Calculated properties

Task: estimate the r²SCAN result for Hf-site Sc (ScHf) in HfO4Zr in Pc (ordered alloy, lowest-energy configuration for each charge state) (remark: not checked against measurements).
Answer: lowest principal value of the elastic dipole (positive if it expands the crystal) (charge -1, Fermi level at the valence band top) -1.2 eV, middle principal value of the elastic dipole (positive if it expands the crystal) (charge -1, Fermi level at the valence band top) 2.4 eV and highest principal value of the elastic dipole (positive if it expands the crystal) (charge -1, Fermi level at the valence band top) 2.8 eV